Q: What does r2SCAN give for K₂O₁₂P₄Zn (Cc)?
A: The electron occupation of the 3p subshell per potassium atom is 6.0, the DOS-weighted average of E − E_VBM over occupied K 3p states is -10.58 eV, the electron occupation of the 3d subshell per zinc atom is 10, the DOS-weighted average of E − E_VBM over occupied Zn 3d states is -3.26 eV, the electron occupation of the 3p subshell per phosphorus atom is 1.1 and the DOS-weighted average of E − E_VBM over occupied P 3p states is -5.59 eV.

Task: estimate the r2SCAN+rVV10 result for CuMnNiTe₃ (P2₁/m).
Answer: electron occupation of the 3d subshell per copper atom 9.7, band center ε_3d − EF of occupied Cu states -2.91 eV, electron occupation of the 3d subshell per nickel atom 8.9, band center ε_3d − EF of occupied Ni states -2.17 eV, electron occupation of the 3d subshell per manganese atom 5.6 and band center ε_3d − EF of occupied Mn states -3.11 eV

Task: estimate the r2SCAN result for AmCs₂F₆Na (Fm3̄m).
Answer: electron occupation of the 2p subshell per fluorine atom 5.7 and DOS-weighted average of E − E_VBM over occupied F 2p states -4.64 eV

Q: What does r2SCAN give for C₂Nd₂W (P4₂/mnm)?
A: The electron occupation of the 5d subshell per neodymium atom is 2.2, the band center ε_5d − EF of occupied Nd states is -2.46 eV, the electron occupation of the 5d subshell per tungsten atom is 4.6, the band center ε_5d − EF of occupied W states is -3.29 eV, the electron occupation of the 2p subshell per carbon atom is 3.2 and the band center ε_2p − EF of occupied C states is -3.43 eV.

Task: estimate the r2SCAN result for Pt2MnGa (P4/mmm).
Answer: electron occupation of the 5d subshell per platinum atom 9.0, band center ε_5d − EF of occupied Pt states -4.01 eV, electron occupation of the 3d subshell per manganese atom 5.5, band center ε_3d − EF of occupied Mn states -3.30 eV, electron occupation of the 4s subshell per gallium atom 1.3 and band center ε_4s − EF of occupied Ga states -7.50 eV

Q: What does r2SCAN give for LaMgY₂ (Immm)?
A: The electron occupation of the 5d subshell per lanthanum atom is 2.6, the band center ε_5d − EF of occupied La states is -0.97 eV, the electron occupation of the 4f subshell per lanthanum atom is 0.1, the band center ε_4f − EF of occupied La states is -0.44 eV, the electron occupation of the 4d subshell per yttrium atom is 2.1 and the band center ε_4d − EF of occupied Y states is -0.82 eV.

Task: estimate the r2SCAN+rVV10 result for Bi₅La₈Se (I4̄).
Answer: electron occupation of the 6p subshell per bismuth atom 3.5, band center ε_6p − EF of occupied Bi states -2.49 eV, electron occupation of the 4p subshell per selenium atom 4.4 and band center ε_4p − EF of occupied Se states -4.36 eV

Q: What does r2SCAN give for O₁₂P₃Ti₂ (R3̄c)?
A: The electron occupation of the 3d subshell per titanium atom is 1.9, the band center ε_3d − EF of occupied Ti states is -3.95 eV, the electron occupation of the 3p subshell per phosphorus atom is 1.0, the band center ε_3p − EF of occupied P states is -5.11 eV, the electron occupation of the 2p subshell per oxygen atom is 4.9 and the band center ε_2p − EF of occupied O states is -2.88 eV.

Task: estimate the r2SCAN+rVV10 result for C8H24N2O4S (P42/nmc).
Answer: electron occupation of the 2p subshell per nitrogen atom 2.3, DOS-weighted average of E − E_VBM over occupied N 2p states -6.29 eV, electron occupation of the 3p subshell per sulfur atom 1.2 and DOS-weighted average of E − E_VBM over occupied S 3p states -5.49 eV

Q: What does r2SCAN+rVV10 give for CsGa₂I₈K (R3̄)?
A: The electron occupation of the 4p subshell per gallium atom is 1.8, the electron occupation of the 5p subshell per iodine atom is 5.3 and the DOS-weighted average of E − E_VBM over occupied I 5p states is -1.17 eV.

Task: estimate the r2SCAN result for K5PaO5 (C2/m).
Answer: electron occupation of the 2p subshell per oxygen atom 5.0 and DOS-weighted average of E − E_VBM over occupied O 2p states -1.10 eV

Task: estimate the r2SCAN+U result for Bi2FeTiO6 (P1).
Answer: electron occupation of the 6s subshell per bismuth atom 1.8, DOS-weighted average of E − E_VBM over occupied Bi 6s states -9.58 eV, electron occupation of the 6p subshell per bismuth atom 1.3, DOS-weighted average of E − E_VBM over occupied Bi 6p states -5.05 eV, electron occupation of the 3d subshell per iron atom 6.2 and DOS-weighted average of E − E_VBM over occupied Fe 3d states -3.44 eV

Task: estimate the r2SCAN+rVV10 result for As₂Cs₂Se₉Sn (P2₁).
Answer: electron occupation of the 5p subshell per cesium atom 6.0, DOS-weighted average of E − E_VBM over occupied Cs 5p states -8.16 eV, electron occupation of the 5s subshell per tin atom 1.3, DOS-weighted average of E − E_VBM over occupied Sn 5s states -7.70 eV, electron occupation of the 5p subshell per tin atom 2.1 and electron occupation of the 4s subshell per arsenic atom 1.8

Task: estimate the r2SCAN+rVV10 result for KCuCdS2 (P2/c).
Answer: electron occupation of the 3p subshell per potassium atom 6.0, DOS-weighted average of E − E_VBM over occupied K 3p states -13.40 eV, electron occupation of the 3d subshell per copper atom 9.7, DOS-weighted average of E − E_VBM over occupied Cu 3d states -1.65 eV, electron occupation of the 4d subshell per cadmium atom 10 and DOS-weighted average of E − E_VBM over occupied Cd 4d states -8.08 eV

Q: What does r2SCAN+U+rVV10 give for CdCl₅MnTl (C2/c)?
A: The electron occupation of the 6s subshell per thallium atom is 2.0, the DOS-weighted average of E − E_VBM over occupied Tl 6s states is -2.77 eV, the electron occupation of the 6p subshell per thallium atom is 0.7, the electron occupation of the 4d subshell per cadmium atom is 10, the DOS-weighted average of E − E_VBM over occupied Cd 4d states is -7.02 eV and the electron occupation of the 3d subshell per manganese atom is 5.2.

Task: estimate the r2SCAN result for YSc2Ni4Ge4 (Immm).
Answer: electron occupation of the 4s subshell per germanium atom 1.4, band center ε_4s − EF of occupied Ge states -9.25 eV, electron occupation of the 4p subshell per germanium atom 3.2 and band center ε_4p − EF of occupied Ge states -3.29 eV

Task: estimate the r2SCAN result for CuPd₃Sr₄ (Pmm2).
Answer: electron occupation of the 4d subshell per palladium atom 9.7, band center ε_4d − EF of occupied Pd states -2.68 eV, electron occupation of the 3d subshell per copper atom 9.9 and band center ε_3d − EF of occupied Cu states -2.82 eV

Task: estimate the r2SCAN result for AlGa₂V₈ (C2/m).
Answer: electron occupation of the 3d subshell per vanadium atom 3.9, band center ε_3d − EF of occupied V states -1.57 eV, electron occupation of the 4s subshell per gallium atom 1.2, band center ε_4s − EF of occupied Ga states -7.11 eV, electron occupation of the 4p subshell per gallium atom 2.7 and band center ε_4p − EF of occupied Ga states -2.88 eV

Q: What does r2SCAN+rVV10 give for STeY (Immm)?
A: The electron occupation of the 4d subshell per yttrium atom is 1.8, the electron occupation of the 5s subshell per tellurium atom is 1.8, the band center ε_5s − EF of occupied Te states is -11.20 eV, the electron occupation of the 5p subshell per tellurium atom is 4.3, the band center ε_5p − EF of occupied Te states is -2.72 eV and the electron occupation of the 3p subshell per sulfur atom is 4.8.

Task: estimate the r2SCAN+rVV10 result for Cl₆GeK₂Sn (R3).
Answer: electron occupation of the 3p subshell per potassium atom 6.0, DOS-weighted average of E − E_VBM over occupied K 3p states -13.41 eV, electron occupation of the 5s subshell per tin atom 1.9, DOS-weighted average of E − E_VBM over occupied Sn 5s states -5.17 eV, electron occupation of the 5p subshell per tin atom 1.5 and electron occupation of the 4s subshell per germanium atom 1.9

Task: estimate the r2SCAN result for Mo₃W₂ (I4/mmm).
Answer: electron occupation of the 5d subshell per tungsten atom 4.8, band center ε_5d − EF of occupied W states -3.13 eV, electron occupation of the 4d subshell per molybdenum atom 5.2 and band center ε_4d − EF of occupied Mo states -3.08 eV

Q: What does r2SCAN give for GeLa₂N (Cmcm)?
A: The electron occupation of the 4p subshell per germanium atom is 2.7, the band center ε_4p − EF of occupied Ge states is -2.52 eV, the electron occupation of the 2p subshell per nitrogen atom is 3.9 and the band center ε_2p − EF of occupied N states is -2.75 eV.

Q: What does r2SCAN+rVV10 give for C₁₁H₁₁NO₃S (P1̄)?
A: The electron occupation of the 2p subshell per nitrogen atom is 3.3, the DOS-weighted average of E − E_VBM over occupied N 2p states is -6.20 eV, the electron occupation of the 3p subshell per sulfur atom is 3.9 and the DOS-weighted average of E − E_VBM over occupied S 3p states is -3.50 eV.

Task: estimate the r2SCAN+rVV10 result for Ge3As2P (C2/m).
Answer: electron occupation of the 4s subshell per germanium atom 1.3, DOS-weighted average of E − E_VBM over occupied Ge 4s states -9.59 eV, electron occupation of the 4p subshell per germanium atom 2.5, electron occupation of the 4s subshell per arsenic atom 1.7, DOS-weighted average of E − E_VBM over occupied As 4s states -10.81 eV and electron occupation of the 4p subshell per arsenic atom 3.4

Task: estimate the r2SCAN result for NdCuGa3 (I4mm).
Answer: electron occupation of the 4p subshell per gallium atom 2.2 and band center ε_4p − EF of occupied Ga states -3.31 eV

Q: What does r2SCAN+rVV10 give for GeSe₃TlY (P2₁/m)?
A: The electron occupation of the 4p subshell per germanium atom is 2.1, the electron occupation of the 4p subshell per selenium atom is 4.5 and the DOS-weighted average of E − E_VBM over occupied Se 4p states is -2.49 eV.

Task: estimate the r2SCAN+rVV10 result for Cl₈Ga₂Mg (C2/c).
Answer: electron occupation of the 4s subshell per gallium atom 0.9, DOS-weighted average of E − E_VBM over occupied Ga 4s states -7.63 eV, electron occupation of the 4p subshell per gallium atom 1.5, electron occupation of the 3p subshell per chlorine atom 5.4 and DOS-weighted average of E − E_VBM over occupied Cl 3p states -1.49 eV

Task: estimate the r2SCAN result for CsF₄Sc (Cmcm).
Answer: electron occupation of the 5p subshell per cesium atom 5.9, DOS-weighted average of E − E_VBM over occupied Cs 5p states -4.07 eV, electron occupation of the 3d subshell per scandium atom 1.0, DOS-weighted average of E − E_VBM over occupied Sc 3d states -1.99 eV, electron occupation of the 2p subshell per fluorine atom 5.6 and DOS-weighted average of E − E_VBM over occupied F 2p states -1.18 eV

Task: estimate the r2SCAN+U result for CaFeO₆Po (P3̄1c).
Answer: electron occupation of the 3d subshell per iron atom 5.6, DOS-weighted average of E − E_VBM over occupied Fe 3d states -5.76 eV, electron occupation of the 6p subshell per polonium atom 1.3, DOS-weighted average of E − E_VBM over occupied Po 6p states -4.96 eV, electron occupation of the 2p subshell per oxygen atom 5.0 and DOS-weighted average of E − E_VBM over occupied O 2p states -2.59 eV

Task: estimate the r2SCAN result for AlCa₁₂Zn₆ (Im3̄).
Answer: electron occupation of the 3d subshell per zinc atom 10, band center ε_3d − EF of occupied Zn states -7.32 eV, electron occupation of the 3p subshell per aluminum atom 3.9 and band center ε_3p − EF of occupied Al states -0.90 eV

Q: What does r2SCAN give for CCaCl₂EuN₂ (Cm)?
A: The electron occupation of the 2p subshell per nitrogen atom is 4.0, the DOS-weighted average of E − E_VBM over occupied N 2p states is -5.96 eV, the electron occupation of the 3p subshell per chlorine atom is 5.6 and the DOS-weighted average of E − E_VBM over occupied Cl 3p states is -5.75 eV.

Q: What does r2SCAN+U give for GeHfMoO₆ (P4₂nm)?
A: The electron occupation of the 5d subshell per hafnium atom is 1.6, the DOS-weighted average of E − E_VBM over occupied Hf 5d states is -4.59 eV, the electron occupation of the 4s subshell per germanium atom is 0.6, the DOS-weighted average of E − E_VBM over occupied Ge 4s states is -8.71 eV, the electron occupation of the 4p subshell per germanium atom is 0.9 and the DOS-weighted average of E − E_VBM over occupied Ge 4p states is -5.94 eV.